| Compound | System | Functional | Remark | q_W (IAO, ground state) [e] |
|---|---|---|---|---|
| a-HfO₂/1L-WSe₂ heterostructure | W atom (bonded to 5 Se at 2.49 to 2.54 Å and 1 W at 3.09 Å; 2.5 Å from the defect's centre; 3.1 Å into the monolayer WSe2 from the interface) at a Se vacancy (charge -1; spin moment 1 μB; 1.6 Å into the monolayer WSe2 from the interface) in a stack | HSE06 on HSE06+D3(BJ) geometries | one small model of the interface | 0.25 |